an O vacancy near the interface of SiO2 on the polar faces of GaN, 4.8 Å into the amorphous SiO2 from interface 2, the N face, (000-1), of GaN against SiO2, at a site bonded to 2 Si by HSE06 (remark: one site in one model; a metastable level; this method missed its lab check; includes rebonding) → defect level above the GaN VBM for a change of charge from +1 to 0 with atoms frozen in the initial-state geometry 3.85 eV, relaxation energy after the vertical transition from charge +1 to 0 2.91 eV, mass-weighted displacement ΔQ between charge states +1 and 0 10.4 amu^½ Å
solid Mo(C11H14)(CO)3 (C11H14 has SMILES CC1Cc2ccccc2C1C), molecular crystal, space group P212121, 4 formula units per primitive cell, hypothetical packing copied from the Cr analogue by rev-vdW-DF2 (remark: this method missed its lab check on differences between like compounds; this functional's sublimation energies depend on the pseudopotentials) → static sublimation energy without vibrational contributions 118.1 kJ mol⁻¹, Δ_subH at 298 K (approximated by static Δ_subE − 2RT) 113.1 kJ mol⁻¹, negative of the intermolecular contribution to the lattice energy (−U_inter) 121.7 kJ mol⁻¹, energy change upon gas-phase geometry optimization of a molecule extracted from the crystal -3.7 kJ mol⁻¹
second transition state in the aqueous cleavage of the Si-C bond of Si(OH)3-CH2Si(OH)3 (a cluster model of SiC or SiCO) by OH⁻, 3 further explicit waters, etchant at 1 mol/L, associative path; at this point: Si-C breaks and H transfer by B3LYP-D4/C-PCM → Si–C_LG distance (LG: leaving group) 2.793 Å, magnitude of the imaginary frequency ν‡ 217 1/cm
thermal ALD of Rh on Rh(111) from Rh(C2H4)2Cp, then NH3, doses: 10 Pa for 2 s then 100 Pa for 10 s, with 5 s purges by a mean-field microkinetic model on r2SCAN+rVV10//rev-vdW-DF2 (worse than guessing on published processes) (remark: this model missed its lab check; the model has no sink for the precursor's carbon, so any that stays limits growth; the slab's lower magnetic state isn't used) → lowest deposition temperature within the ALD window, scanned from 50 to 400 °C 400 °C